We ran r²SCAN, with faces that a learned potential relaxed and DFT didn't on 3R-LaCuO2 and found that its 5 nm particle formation energy from slabs optimized with a machine learning potential rather than DFT is -2.368 eV/atom.